When gaseous InBr3 is calculated with HSE06-D3(BJ)//r²SCAN+rVV10 (remark: only r2SCAN+rVV10 has a lab check's verdict), the E_dim per dimer (negative = bound) is -1.22 eV.
When gaseous AlH2F is calculated with rev-vdW-DF2//r²SCAN+rVV10 (remark: only r2SCAN+rVV10 has a lab check's verdict), the E_dim per dimer (negative = bound) is -1.78 eV.
When gaseous GaF2(C2H5) is calculated with HSE06-D3(BJ)//r²SCAN+rVV10 (remark: only r2SCAN+rVV10 has a lab check's verdict), the E_dim per dimer (negative = bound) is -1.71 eV.